Within r2SCAN meta-GGA, Ba$_{3}$SrGa$_{4}$Al$_{2}$O$_{12}$Te in Cm, #8 is found to have a total magnetic moment per atom of 0.00 Bohr magnetons per atom.
Within r2SCAN+U, Reuss's bound at 300 K, BeFeSiO$_{4}$ in R$\bar{3}$, #148 is found to have a K$_{R}$ (300 K, r2SCAN+U) of 121.7 GPa.
Within r2SCAN meta-GGA, a Heusler Ru$_{2}$TaAl(100) slab is found to have a γ$_{surf}$ of 3.35 J/m2.
a Mn$_{3}$Co$_{3}$Ge$_{2}$P(20$\bar{2}$1) slab in P$\bar{6}$2m, #189 was studied in r2SCAN meta-GGA, where its γ$_{surf}$ equals 1.51 J/m2.
Within r2SCANh, vanadium antimonate in I4$_{1}$md, #109 is found to have a calculated bandgap of 1.45 eV.
Within r2SCAN meta-GGA, Lu2Al3C3N in P63/mmc is found to have a V/N of 12.4 Å³ per atom.
Pb$_{7}$Sb$_{2}$F$_{20}$ in Imm2, #44 was studied in r2SCAN+rVV10, where its V/N equals 16.2 Å³ per atom.
Within r2SCAN meta-GGA, the (100) surface of Nb3SiO6F6 in Im-3m is found to have a γ$_{surf}$ of 0.64 J/m2.